First-principles data

At the r2SCAN ΔSCF on r2SCAN+rVV10 geometries level, a surface Cu atom (bonded to 8 Cu, and to I of the adsorbate; 0.1 Å above the adsorbate-free surface's top heavy atom; one of 6 alike) beside reacted SiH2I2 (split into SiH2 (on Cu) and 2 × I (on Cu)) on clean (100) surface of copper (surface coverage 0.99 nm⁻²) (remark: its lab check passed, but had no case like this; other products may be lower) shows a binding energy of the Cu 2p3/2 photoemission line (zero at the Fermi level, calibrated using one measured line) of 932.58 eV, a Cu 2p3/2 binding energy shift relative to the substrate peak of -0.22 eV, a Cu 2p3/2 initial-state shift vs. the substrate line of -0.51 eV and a final-state term of ΔE_B(Cu 2p3/2) relative to the substrate peak of 0.29 eV.